Crystal	System	Theory	Transition-state interatomic distance of the Ge–Ge bond made in the reaction [Å]	TS distance between the Cl and Ge atoms that become bonded [Å]	Transition-state interatomic distance of the Ge–Cl bond broken in the reaction [Å]	Lower bound on ν_imag at the transition state [1/cm]
H/Ge(001)-(2×1), H-covered everywhere but the reaction site	reaction GeH3Cl(g) → GeH3* + Cl* (dissociative adsorption) at the two atoms of one dimer (bare Ge and bare Ge), cell cross-section 2.56 nm² parallel to the surface	r2SCAN+rVV10	3.04	2.41	2.41	155